{"compound": "NiAs-type TiS", "method": "GGA-PBEsol", "remark": "without LO-TO splitting", "highest optical phonon frequency at Γ [cm-1]": 362}
{"compound": "TaAu₅", "space_group": "No. 123", "method": "GGA-PBEsol", "remark": "without LO-TO splitting", "highest optical phonon frequency at Γ [cm-1]": 172}
{"compound": "Mg₃La₂O₆", "space_group": "No. 160", "method": "GGA-PBEsol", "remark": "without LO-TO splitting", "highest optical phonon frequency at Γ [cm-1]": 703}
{"compound": "alpha-UH₂O₄", "method": "GGA-PBEsol", "remark": "without LO-TO splitting", "highest optical phonon frequency at Γ [cm-1]": 3211}
{"compound": "PtPd₃Ni₄", "space_group": "No. 139", "method": "PET-OMat-S (machine-learned potential)", "remark": "without LO-TO splitting", "highest optical phonon frequency at Γ [cm-1]": 238}
{"compound": "Cd₅HgSe₃Te₃", "space_group": "No. 156", "method": "Stillinger-Weber (force field)", "remark": "without LO-TO splitting", "highest optical phonon frequency at Γ [cm-1]": 241}
{"compound": "Pb₂HgS₂Te", "space_group": "No. 8", "method": "r²SCAN", "remark": "without LO-TO splitting", "highest optical phonon frequency at Γ [cm-1]": 258}
{"compound": "SiSn", "space_group": "No. 216", "system": "ε_biax = +0.75% in the (111) plane", "method": "GGA-PBEsol", "remark": "without LO-TO splitting", "highest optical phonon frequency at Γ [cm-1]": 342}
{"compound": "KInS", "space_group": "Cmcm", "method": "PET-MAD-S 1.6 (machine-learned potential)", "remark": "without LO-TO splitting", "highest optical phonon frequency at Γ [cm-1]": 276}
{"compound": "MgY₂Pd₃", "space_group": "No. 123", "method": "GGA-PBEsol", "remark": "without LO-TO splitting", "highest optical phonon frequency at Γ [cm-1]": 265}
{"compound": "GeSi₅", "space_group": "No. 164", "system": "uniaxially strained by +1% along [0001]", "method": "CHGNet 0.3.0 (machine-learned potential)", "remark": "without LO-TO splitting", "highest optical phonon frequency at Γ [cm-1]": 398}
{"compound": "Zn₄Te₂SSe", "space_group": "No. 8", "method": "PET-MAD-S 1.6 (machine-learned potential)", "remark": "without LO-TO splitting", "highest optical phonon frequency at Γ [cm-1]": 267}
{"compound": "MnFe₅Co₂", "space_group": "No. 139", "method": "MEAM (force field)", "remark": "without LO-TO splitting", "highest optical phonon frequency at Γ [cm-1]": 304}
{"compound": "Hg₃ZnSe₄", "space_group": "No. 38", "method": "DFT-LDA", "remark": "without LO-TO splitting", "highest optical phonon frequency at Γ [cm-1]": 200}
{"compound": "Cs₄TaV₃N₈", "space_group": "No. 115", "method": "MACE-MPA-0 (machine-learned potential)", "remark": "without LO-TO splitting", "highest optical phonon frequency at Γ [cm-1]": 994}
{"compound": "AuGa₂PSe₂", "space_group": "No. 119", "method": "PET-OMAD-S (machine-learned potential)", "remark": "without LO-TO splitting", "highest optical phonon frequency at Γ [cm-1]": 342}